Hf2Ir2CoNiAl2 (P-4m2), -2% uniaxial strain along [100] by DFT (PBEsol) -> density of states within about 0.2 eV of the Fermi energy 0.528 states/eV per atom, spin polarisation of the electronic states near the Fermi level 10.17 %, largest atomic spin magnetic moment 0.918 μB, elastic strain energy 3.642 meV per atom, stress along the uniaxial loading direction (positive for tension) -3.502 GPa